| crystal | space group | system | functional | remark | result |
|---|---|---|---|---|---|
| Ba3 Ge16 Rh4 | I4/mmm, No. 139 | relaxed using the r2SCAN functional | HSE06 + Boltzmann transport with a constant relaxation time | the same calculation in r2SCAN missed its lab check on Hall coefficients for a constant mean free path | ordinary RH at 295 K (H ∥ a, low-field limit, negative if electron-like) 3.59 ×10⁻¹⁰ m³/C; low-field ordinary RH (295 K, H ∥ c) 3.14 ×10⁻¹⁰ m³/C; ordinary Hall coefficient R0 in the weak-field limit at 295 K, averaged over directions (negative for electron-like carriers) 3.44 ×10⁻¹⁰ m³/C |
| Ag1 In2 Na3 | Fd3̄m, No. 227 | relaxed using the r2SCAN functional | LAK + Boltzmann transport with a constant relaxation time | the same calculation in r2SCAN missed its lab check on Hall coefficients for a constant mean free path; may not be converged | ordinary Hall effect (OHE) coefficient at 295 K (weak field, negative for electrons) 13.7 ×10⁻¹⁰ m³/C |
| CsCl-type AgZn | - | relaxed using the r2SCAN functional | r2SCAN + SOC + Boltzmann transport with a constant relaxation time | the same calculation in r2SCAN missed its lab check on Hall coefficients for a constant mean free path; the mean Hall coefficient's sign depends on the scattering that is assumed | ordinary Hall effect (OHE) coefficient at 295 K (weak field, negative for electrons) 0.034 ×10⁻¹⁰ m³/C |
| Ca2 Ge1 Pd3 | R3̄m, No. 166 | relaxed using the r2SCAN functional | HSE06 + Boltzmann transport with a constant mean free path | the same calculation in r2SCAN missed its lab check; a component's sign depends on the scattering that is assumed | ordinary RH at 295 K (H ∥ a, low-field limit, negative if electron-like) -1.61 ×10⁻¹⁰ m³/C; low-field ordinary RH (295 K, H ∥ c) 1.72 ×10⁻¹⁰ m³/C; ordinary Hall coefficient R0 in the weak-field limit at 295 K, averaged over directions (negative for electron-like carriers) -0.500 ×10⁻¹⁰ m³/C |
| Ge3 Zr5 | P6₃/mcm, No. 193 | relaxed using the r2SCAN functional | HSE06 + Boltzmann transport with a constant mean free path | the same calculation in r2SCAN missed its lab check | ordinary RH at 295 K (H ∥ a, low-field limit, negative if electron-like) -0.286 ×10⁻¹⁰ m³/C; low-field ordinary RH (295 K, H ∥ c) 14.9 ×10⁻¹⁰ m³/C; ordinary Hall coefficient R0 in the weak-field limit at 295 K, averaged over directions (negative for electron-like carriers) 4.79 ×10⁻¹⁰ m³/C |
| high-pressure monoclinic NbS₃ | - | r2SCAN-relaxed structure, b < a < c | r2SCAN + Boltzmann transport with a constant mean free path | this method missed its lab check; without dispersion, so weakly bound layers or chains may lie too far apart; a component's sign depends on the scattering that is assumed; so anisotropic that a polycrystal's value can lie far from the mean; numerically unsure, as it hardly conducts in one direction | ordinary Hall coefficient R0 in the weak-field limit at 295 K, averaged over directions (negative for electron-like carriers) -26.8 ×10⁻¹⁰ m³/C |
| Nb1 Te4 | P4/mcc, No. 124 | relaxed using the r2SCAN functional | PBEsol + Boltzmann transport with a constant mean free path | the same calculation in r2SCAN missed its lab check; without dispersion, so weakly bound layers or chains may lie too far apart; so anisotropic that a polycrystal's value can lie far from the mean | ordinary RH at 295 K (H ∥ a, low-field limit, negative if electron-like) -7.65 ×10⁻¹⁰ m³/C; low-field ordinary RH (295 K, H ∥ c) -34.6 ×10⁻¹⁰ m³/C; ordinary Hall coefficient R0 in the weak-field limit at 295 K, averaged over directions (negative for electron-like carriers) -16.6 ×10⁻¹⁰ m³/C |
| Bi5 K6 Zn1 | Pmmn, No. 59 | r2SCAN-optimized geometry with lattice parameters a < c < b | r2SCAN + SOC + Boltzmann transport with a constant mean free path | the same calculation in r2SCAN missed its lab check; without dispersion, so weakly bound layers or chains may lie too far apart; its Fermi surface is small, so slight doping could change this greatly; the mean Hall coefficient's sign depends on the scattering that is assumed; so anisotropic that a polycrystal's value can lie far from the mean; numerically unsure, as it hardly conducts in one direction | ordinary RH at 295 K (H ∥ a, low-field limit, negative if electron-like) 1600 ×10⁻¹⁰ m³/C; ordinary low-field Hall coefficient RH for B ∥ b at 295 K (negative for electrons) 110 ×10⁻¹⁰ m³/C; low-field ordinary RH (295 K, H ∥ c) 73.0 ×10⁻¹⁰ m³/C; ordinary Hall coefficient R0 in the weak-field limit at 295 K, averaged over directions (negative for electron-like carriers) 595 ×10⁻¹⁰ m³/C |
| Ta3Sb | Pm-3n | r2SCAN structure | PBEsol + Boltzmann transport with a constant relaxation time | the same calculation in r2SCAN missed its lab check on Hall coefficients for a constant mean free path | ordinary Hall effect (OHE) coefficient at 295 K (weak field, negative for electrons) 1.90 ×10⁻¹⁰ m³/C |
| Ga1 La3 | Pm3̄m, No. 221 | relaxed using the r2SCAN functional | PBEsol + Boltzmann transport with a constant relaxation time | the same calculation in r2SCAN missed its lab check on Hall coefficients for a constant mean free path; the lattice has imaginary phonons at 295 K in one or more functionals | ordinary Hall effect (OHE) coefficient at 295 K (weak field, negative for electrons) -0.448 ×10⁻¹⁰ m³/C |
| N1 Re3 | P6̄m2, No. 187 | relaxed using the r2SCAN functional | HSE06 + Boltzmann transport with a constant mean free path | the same calculation in r2SCAN missed its lab check | ordinary RH at 295 K (H ∥ a, low-field limit, negative if electron-like) 0.145 ×10⁻¹⁰ m³/C; low-field ordinary RH (295 K, H ∥ c) -1.98 ×10⁻¹⁰ m³/C; ordinary Hall coefficient R0 in the weak-field limit at 295 K, averaged over directions (negative for electron-like carriers) -0.563 ×10⁻¹⁰ m³/C |
| Cu2HfIn | Fm-3m | r2SCAN structure | HSE06 + Boltzmann transport with a constant mean free path | the same calculation in r2SCAN missed its lab check | ordinary Hall effect (OHE) coefficient at 295 K (weak field, negative for electrons) -2.33 ×10⁻¹⁰ m³/C |
| SrPb3 | Pm-3m | r2SCAN structure | LAK + Boltzmann transport with a constant mean free path | the same calculation in r2SCAN missed its lab check; the lattice has imaginary phonons at 295 K in one or more functionals | ordinary Hall effect (OHE) coefficient at 295 K (weak field, negative for electrons) -31.4 ×10⁻¹⁰ m³/C |
| C11b TaNi₂ | - | relaxed using the r2SCAN functional | r2SCAN + SOC + Boltzmann transport with a constant relaxation time | the same calculation in r2SCAN missed its lab check on Hall coefficients for a constant mean free path; the lattice has imaginary phonons at 295 K in one or more functionals | ordinary RH at 295 K (H ∥ a, low-field limit, negative if electron-like) 2.66 ×10⁻¹⁰ m³/C; low-field ordinary RH (295 K, H ∥ c) 2.17 ×10⁻¹⁰ m³/C; ordinary Hall coefficient R0 in the weak-field limit at 295 K, averaged over directions (negative for electron-like carriers) 2.50 ×10⁻¹⁰ m³/C |
| Ni1 O1 Zr3 | Cmcm, No. 63 | r2SCAN-optimized geometry with lattice parameters a < c < b | PBEsol + Boltzmann transport with a constant mean free path | the same calculation in r2SCAN missed its lab check; a component's sign depends on the scattering that is assumed | ordinary RH at 295 K (H ∥ a, low-field limit, negative if electron-like) -2.02 ×10⁻¹⁰ m³/C; ordinary low-field Hall coefficient RH for B ∥ b at 295 K (negative for electrons) -3.94 ×10⁻¹⁰ m³/C; low-field ordinary RH (295 K, H ∥ c) 1.03 ×10⁻¹⁰ m³/C; ordinary Hall coefficient R0 in the weak-field limit at 295 K, averaged over directions (negative for electron-like carriers) -1.64 ×10⁻¹⁰ m³/C |
| Heusler LuAu₂In | - | relaxed using the r2SCAN functional | LAK + Boltzmann transport with a constant mean free path | the same calculation in r2SCAN missed its lab check; the mean Hall coefficient's sign depends on the scattering that is assumed | ordinary Hall effect (OHE) coefficient at 295 K (weak field, negative for electrons) 0.943 ×10⁻¹⁰ m³/C |
| O1 Zr3 | R3̄c, No. 167 | relaxed using the r2SCAN functional | LAK + Boltzmann transport with a constant mean free path | the same calculation in r2SCAN missed its lab check; a component's sign depends on the scattering that is assumed; so anisotropic that a polycrystal's value can lie far from the mean | ordinary RH at 295 K (H ∥ a, low-field limit, negative if electron-like) -6.54 ×10⁻¹⁰ m³/C; low-field ordinary RH (295 K, H ∥ c) -7.28 ×10⁻¹⁰ m³/C; ordinary Hall coefficient R0 in the weak-field limit at 295 K, averaged over directions (negative for electron-like carriers) -6.79 ×10⁻¹⁰ m³/C |
| antiperovskite Y₃InC | - | relaxed using the r2SCAN functional | HSE06 + Boltzmann transport with a constant mean free path | the same calculation in r2SCAN missed its lab check; its Fermi surface is small, so slight doping could change this greatly | ordinary Hall effect (OHE) coefficient at 295 K (weak field, negative for electrons) -201 ×10⁻¹⁰ m³/C |
| YCuSb2 | P4/nmm | r2SCAN structure | HSE06 + Boltzmann transport with a constant relaxation time | the same calculation in r2SCAN missed its lab check on Hall coefficients for a constant mean free path; the mean Hall coefficient's sign depends on the scattering that is assumed; so anisotropic that a polycrystal's value can lie far from the mean | ordinary RH at 295 K (H ∥ a, low-field limit, negative if electron-like) -7.11 ×10⁻¹⁰ m³/C; low-field ordinary RH (295 K, H ∥ c) 0.888 ×10⁻¹⁰ m³/C; ordinary Hall coefficient R0 in the weak-field limit at 295 K, averaged over directions (negative for electron-like carriers) -4.45 ×10⁻¹⁰ m³/C |
| CaCu5-type SrCu₅ | - | relaxed using the r2SCAN functional | PBEsol + Boltzmann transport with a constant relaxation time | the same calculation in r2SCAN missed its lab check on Hall coefficients for a constant mean free path; a component's sign depends on the scattering that is assumed | ordinary RH at 295 K (H ∥ a, low-field limit, negative if electron-like) 0.585 ×10⁻¹⁰ m³/C; low-field ordinary RH (295 K, H ∥ c) -2.64 ×10⁻¹⁰ m³/C; ordinary Hall coefficient R0 in the weak-field limit at 295 K, averaged over directions (negative for electron-like carriers) -0.491 ×10⁻¹⁰ m³/C |
| As6 Ir7 Mg4 | Im3̄m, No. 229 | relaxed using the r2SCAN functional | r2SCAN + Boltzmann transport with a constant mean free path | this method missed its lab check | ordinary Hall effect (OHE) coefficient at 295 K (weak field, negative for electrons) 5.41 ×10⁻¹⁰ m³/C |
| La3 Tl5 | Cmcm, No. 63 | r2SCAN-relaxed structure, b < a < c | PBEsol + Boltzmann transport with a constant relaxation time | the same calculation in r2SCAN missed its lab check on Hall coefficients for a constant mean free path | ordinary RH at 295 K (H ∥ a, low-field limit, negative if electron-like) -3.21 ×10⁻¹⁰ m³/C; ordinary low-field Hall coefficient RH for B ∥ b at 295 K (negative for electrons) -4.90 ×10⁻¹⁰ m³/C; low-field ordinary RH (295 K, H ∥ c) -6.77 ×10⁻¹⁰ m³/C; ordinary Hall coefficient R0 in the weak-field limit at 295 K, averaged over directions (negative for electron-like carriers) -4.96 ×10⁻¹⁰ m³/C |
| Co2Al9 | P21/c | r2SCAN structure, axes a < b < c | r2SCAN + Boltzmann transport with a constant mean free path | this method missed its lab check; so anisotropic that a polycrystal's value can lie far from the mean | ordinary Hall coefficient R0 in the weak-field limit at 295 K, averaged over directions (negative for electron-like carriers) 2.52 ×10⁻¹⁰ m³/C |
| hcp Hf | P6₃/mmc, No. 194 | relaxed using the r2SCAN functional | r2SCAN + SOC + Boltzmann transport with a constant relaxation time | the same calculation in r2SCAN missed its lab check on Hall coefficients for a constant mean free path | ordinary RH at 295 K (H ∥ a, low-field limit, negative if electron-like) -2.30 ×10⁻¹⁰ m³/C; low-field ordinary RH (295 K, H ∥ c) 0.729 ×10⁻¹⁰ m³/C; ordinary Hall coefficient R0 in the weak-field limit at 295 K, averaged over directions (negative for electron-like carriers) -1.29 ×10⁻¹⁰ m³/C |
| Li2CuAs | P63/mmc | r2SCAN structure | r2SCAN + Boltzmann transport with a constant mean free path | this method missed its lab check; the bands' parts of the mean Hall coefficient nearly cancel, so unequal scattering could change even its sign; so anisotropic that a polycrystal's value can lie far from the mean | ordinary RH at 295 K (H ∥ a, low-field limit, negative if electron-like) -33.7 ×10⁻¹⁰ m³/C; low-field ordinary RH (295 K, H ∥ c) 53.3 ×10⁻¹⁰ m³/C; ordinary Hall coefficient R0 in the weak-field limit at 295 K, averaged over directions (negative for electron-like carriers) -4.72 ×10⁻¹⁰ m³/C |
| LuRh3B2 | P6/mmm | r2SCAN structure | r2SCAN + Boltzmann transport with a constant mean free path | this method missed its lab check; may not be converged; the bands' parts of the mean Hall coefficient nearly cancel, so unequal scattering could change even its sign; so anisotropic that a polycrystal's value can lie far from the mean | ordinary RH at 295 K (H ∥ a, low-field limit, negative if electron-like) 1.82 ×10⁻¹⁰ m³/C; low-field ordinary RH (295 K, H ∥ c) 1.14 ×10⁻¹⁰ m³/C; ordinary Hall coefficient R0 in the weak-field limit at 295 K, averaged over directions (negative for electron-like carriers) 1.59 ×10⁻¹⁰ m³/C |
| Ti₂SnC MAX phase | - | relaxed using the r2SCAN functional | HSE06 + Boltzmann transport with a constant mean free path | the same calculation in r2SCAN missed its lab check; so anisotropic that a polycrystal's value can lie far from the mean | ordinary RH at 295 K (H ∥ a, low-field limit, negative if electron-like) -1.61 ×10⁻¹⁰ m³/C; low-field ordinary RH (295 K, H ∥ c) -1.08 ×10⁻¹⁰ m³/C; ordinary Hall coefficient R0 in the weak-field limit at 295 K, averaged over directions (negative for electron-like carriers) -1.43 ×10⁻¹⁰ m³/C |
| Nb2 Pd1 S6 | C2/m, No. 12 | crystal structure from r²SCAN, cell edges b, c, a in order of increasing length | PBEsol + Boltzmann transport with a constant relaxation time | the same calculation in r2SCAN missed its lab check on Hall coefficients for a constant mean free path; without dispersion, so weakly bound layers or chains may lie too far apart; it has a gap, or nearly one, in some functional, so may be no metal; the mean Hall coefficient's sign depends on the scattering that is assumed; so anisotropic that a polycrystal's value can lie far from the mean; numerically unsure, as it hardly conducts in one direction | ordinary Hall coefficient R0 in the weak-field limit at 295 K, averaged over directions (negative for electron-like carriers) 12.7 ×10⁻¹⁰ m³/C |
| C49 HfSi₂ | - | structure optimized with r2SCAN, axes chosen so that b > a > c | PBEsol + Boltzmann transport with a constant relaxation time | the same calculation in r2SCAN missed its lab check on Hall coefficients for a constant mean free path; so anisotropic that a polycrystal's value can lie far from the mean | ordinary RH at 295 K (H ∥ a, low-field limit, negative if electron-like) -16.5 ×10⁻¹⁰ m³/C; ordinary low-field Hall coefficient RH for B ∥ b at 295 K (negative for electrons) -2.58 ×10⁻¹⁰ m³/C; low-field ordinary RH (295 K, H ∥ c) -18.5 ×10⁻¹⁰ m³/C; ordinary Hall coefficient R0 in the weak-field limit at 295 K, averaged over directions (negative for electron-like carriers) -12.5 ×10⁻¹⁰ m³/C |
| CaAuCd | Pnma | r2SCAN structure, axes b < a < c | LAK + Boltzmann transport with a constant relaxation time | the same calculation in r2SCAN missed its lab check on Hall coefficients for a constant mean free path; a component's sign depends on the scattering that is assumed | ordinary RH at 295 K (H ∥ a, low-field limit, negative if electron-like) 3.73 ×10⁻¹⁰ m³/C; ordinary low-field Hall coefficient RH for B ∥ b at 295 K (negative for electrons) -2.33 ×10⁻¹⁰ m³/C; low-field ordinary RH (295 K, H ∥ c) -0.046 ×10⁻¹⁰ m³/C; ordinary Hall coefficient R0 in the weak-field limit at 295 K, averaged over directions (negative for electron-like carriers) 0.450 ×10⁻¹⁰ m³/C |
| As1 Pd3 | I4̄, No. 82 | relaxed using the r2SCAN functional | r2SCAN + Boltzmann transport with a constant relaxation time | this method missed its lab check on Hall coefficients for a constant mean free path; the mean Hall coefficient's sign depends on the scattering that is assumed; so anisotropic that a polycrystal's value can lie far from the mean | ordinary RH at 295 K (H ∥ a, low-field limit, negative if electron-like) 0.147 ×10⁻¹⁰ m³/C; low-field ordinary RH (295 K, H ∥ c) 6.31 ×10⁻¹⁰ m³/C; ordinary Hall coefficient R0 in the weak-field limit at 295 K, averaged over directions (negative for electron-like carriers) 2.20 ×10⁻¹⁰ m³/C |
| Ag4 Lu1 | I4/m, No. 87 | relaxed using the r2SCAN functional | PBEsol + Boltzmann transport with a constant relaxation time | the same calculation in r2SCAN missed its lab check on Hall coefficients for a constant mean free path; a component's sign depends on the scattering that is assumed | ordinary RH at 295 K (H ∥ a, low-field limit, negative if electron-like) 0.610 ×10⁻¹⁰ m³/C; low-field ordinary RH (295 K, H ∥ c) -1.12 ×10⁻¹⁰ m³/C; ordinary Hall coefficient R0 in the weak-field limit at 295 K, averaged over directions (negative for electron-like carriers) 0.034 ×10⁻¹⁰ m³/C |